Computed values

Calculations on Al/F co-substituted rutile TiO2 (1 Ti-site Al and 1 O-site F per 8 f.u.) (lowest arrangement found, (110) film at +2% biaxial strain, space group P1) with DFT (LDA) (remark: not checked against measurements) yield a calculated E_gap of 2.07 eV.
With DFT-HSE06, we obtain for tetragonal WSi2 in I4/mmm (remark: not checked against measurements) a ρ₀λ product along a (constant mean free path approximation) of 58.8 ×10⁻¹⁶ Ω m², a ρλ along the c axis at constant λ of 52.0 ×10⁻¹⁶ Ω m² and a product of bulk resistivity and electron mean free path, averaged over current directions, with constant mean free path of 56.3 ×10⁻¹⁶ Ω m².
Calculations on the Si-N cleavage reaction in the SiN_x wet etch by aqueous HF (model cluster Si(NH2)2F-NH2) (3 further explicit waters, etchant at 1 mol/L, associative path) with PBE0-D3(BJ)/SMD//B3LYP-D4 (remark: this method missed its lab check) yield a ΔG_RC relative to isolated reactants (T = 25 °C) of 8.0 kJ mol⁻¹, a relative Gibbs energy of TS1 (Si-F formation, 25 °C, separated reactants taken as zero) of 21.0 kJ mol⁻¹, a relative Gibbs energy of intermediate 1 (adduct, 25 °C, separated reactants = 0) of -46.2 kJ mol⁻¹, a Gibbs energy ΔG of the 2nd intermediate (addition complex) relative to the infinitely separated reactants at 25 °C of -47.1 kJ mol⁻¹, a Gibbs free energy of TS2 (Si–N bond cleavage) relative to the separated reactants at 25 °C of -16.8 kJ mol⁻¹ and a product-complex free energy at 25 °C, referenced to the free reactants of -118.7 kJ mol⁻¹.
With DFT-r2SCAN, we obtain for B at the bcc Mo Σ5(001) twist boundary (interstitial, 1.01 solute atoms per nm²) a minimum B-Mo distance of 2.20 angstrom, a QTAIM (Bader) atomic charge of the B solute of -1.09 e and a change in grain boundary normal expansion with respect to the clean boundary of 0.06 angstrom.
Calculations on Si-substituted Pca2₁ ZrO2, 6.25% of cation sites (stress-free, one quasi-random Zr30Si2O64 cell) with DFT-r2SCAN (remark: not checked against measurements) yield a calculated E_gap (counting any defect levels) of 4.33 eV.
Calculations on a Zn atom (bonded to 3 O; to 4 O without the defect; 1.82 Å from the defect) at an O vacancy (charge 0; the missing O was bonded to 2 Ga and 2 Zn; nearest metals Ga at 1.2 Å, Zn at 1.8 Å, Zn at 1.9 Å, Ga at 2.6 Å and Ga at 2.9 Å) in amorphous InGaZnO4 of low density (5.53 g/cm³) with DFT-r2SCAN (remark: not checked against measurements; a learned potential made the glass; with the core hole its sign may differ) yield a ΔE_B(Zn 1s, initial state) with respect to the pristine-film Zn average of 0.36 eV and an initial-state Zn 1s core-level binding energy shift relative to the same atom in the defect-free structure of 0.99 eV.
With DFT-HSE06, we obtain for Ga_i in beta-gallium sesquioxide (charge +2, spin 1/2, about Cs symmetry, nucleus: O with 3 Ga at 1.82 to 1.84 Å, 1.82 Å from the atom with the most spin) (remark: this charge is never the stable one) an isotropic ¹⁷O HFCC of -86.6 MHz, a ¹⁷O dipolar hyperfine coupling T (A∥ = a_iso + 2T) of -7.96 MHz, a ¹⁷O quadrupolar coupling constant C_Q of 6.14 MHz, a quadrupolar asymmetry parameter η_Q of 0.02, a spin density integrated over the atom's Voronoi cell of 0.057 electrons and an integrated s spin density inside the atomic PAW sphere of 0.010 electrons.
With ωB97X-D3(BJ), we obtain for gaseous P(OH)3 (name: trihydroxyphosphine) a ZPVE of 1.189 eV, a lowest vibrational frequency in the harmonic approximation of 126 cm-1 and a maximum harmonic vibrational wavenumber of 3882 cm-1.
With r²SCAN+rVV10, we obtain for Ru/1T-PtSe2 monolayer with one upper-face Se monovacancy (one Ru atom, no substrate) (where it lands from below) (remark: this method missed its lab check) a z coordinate relative to the sheet's mid-plane of -2.77 angstrom.
With PBE0-D3(BJ)/SMD//B3LYP-D4, we obtain for the aqueous cleavage of the Si-N bond of Si(NH2)3-N(SiH3)2 (a cluster model of silicon nitride) by F⁻ with NH4⁺ (3 further explicit waters, etchant at 1 mol/L, its parts already together, an alternative to the lowest path found, associative path) (remark: this method missed its lab check; ωB97M-V's Si-N barriers are far below those from measured etch rates) a Gibbs free energy of activation ΔG‡ at 25 °C for the greatest climb from the reactants or any previously reached minimum of 83.0 kJ mol⁻¹.
Calculations on interstitial F next to interstitial H in alpha-quartz SiO2 in P3221 (charge -1, spin 1/2, about C1 symmetry, nucleus: H with 1 Si at 2.18 Å and 3 O at 2.29 to 2.43 Å, part of the defect and with the most spin) with PBEsol on HSE06 geometries (remark: this charge is never the stable one) yield an A_iso(¹H) of 1288 MHz, an axial component b of the ¹H hyperfine tensor (with A∥ = a + 2b) of 3.16 MHz and a spin density integrated over the atom's Voronoi cell of 0.769 electrons.
Calculations on Hf0.5Zr0.5O2:Ga,Ta (3.12 and 3.12 cat%, respectively) in the monoclinic P21/c phase (stress-free, one quasi-random Hf15Zr15GaTaO64 cell) with DFT-PBEsol (remark: not checked against measurements) yield a direction-averaged optical permittivity of 5.15.
Calculations on gaseous ZrCp(NH2)3 (name: triamido(cyclopentadienyl)zirconium) with ωB97M-V//ωB97X-D3(BJ) (remark: more diffuse functions might bind the anion more; the ion is at best metastable) yield a weight of Zr-centered 4d orbitals in the relaxed anion's excess-electron orbital of 72 %, a weight of C-centered 2p orbitals in the relaxed anion's excess-electron orbital of 10 %, a weight of H-centered 1s orbitals in the relaxed anion's excess-electron orbital of 6 %, a weight of Zr-centered 5s orbitals in the relaxed anion's excess-electron orbital of 4 %, a residual weight of the relaxed anion's extra-electron orbital after projecting out the occupied free-atom shells of 5 % and a r_rms of the extra electron's orbital in the relaxed anion of 2.0 angstrom.
Calculations on the reaction H* + H* → H2(g) (recombinative desorption) at the two atoms of one dimer (Ge-H and Ge-H) on otherwise clean Si(001)-2×1, with its top three layers of Ge (2.36 nm² cell) with r²SCAN+rVV10 (remark: other bonds change too; the surface rearranged as it relaxed) yield a TS distance between the two H atoms that become bonded of 1.11 angstrom, a TS bond length of the shorter of the two Ge–H bonds that are cleaved of 1.69 angstrom, a transition-state interatomic distance of the Ge–H bond broken in the reaction, larger of two values of 2.02 angstrom and a lower bound on the size of the imaginary frequency along the reaction coordinate at the TS of 1177 cm-1.
With DFT-HSE06, we obtain for Mg on Si's site next to a vacancy of Si in 4H-SiC in P63mc (4H polytype, charge +1, spin 3/2, on the quasi-cubic site of Si and the quasi-cubic site of Si, about C1 symmetry, nucleus: C with 3 Si at 1.85 to 1.87 Å and 1 Mg at 2.20 Å, 3.06 Å from the atom with the most spin) (remark: a state with opposed spins is lower; the ground state is unsure) a ¹³C Fermi contact term a of 18.2 MHz, a dipolar ¹³C hyperfine coupling constant T (A∥ = a_iso + 2T) of 16.7 MHz, a spin density integrated over the atom's Voronoi cell of 0.544 electrons, an integrated s spin density inside the atomic PAW sphere of 0.017 electrons and a net p-electron spin within the atom's projector augmented-wave sphere of 0.288 electrons.
Calculations on Sn on P's site in zinc-blende AlP in F-43m (charge -1) with PBEsol (partly with r²SCAN force constants) + T-matrix (remark: not checked against measurements; the defect's scattering is probably a little low; a weak resonance can come from the cell's size) yield a resonance frequency for phonon scattering of 2.1 THz.